First-principles data

Crystal & Symmetry & System & Method & Work function φ [eV] \\
\hline
monoclinic Y6AsN2S2(110) & C2/m, #12 & 5.3 Å thick film & r²SCAN+D3(BJ) & 2.97 \\
tetragonal ZnRh5(101) & P4/mmm, #123 & 13.1 Å thick film & HSE06 & 4.62 \\